Simulation summary

## the reaction [CH3][N]1[Si]2[N]([CH3])[C]12[CH3]* → cyclo[C(CH3)N(CH3)SiN(CH3)]* on Co(0001)
rev-vdW-DF2 results
remark: an earlier saddle may be higher; further bonds break past the saddle
transition-state Si–C bond length for the bond being broken: 2.57 Å
modulus of the imaginary harmonic frequency of the transition structure on a rigid slab: 135 1/cm
q$_{Bader}$(ads) at the TS: -0.21 e
ΔZPE‡ (forward): -0.03 eV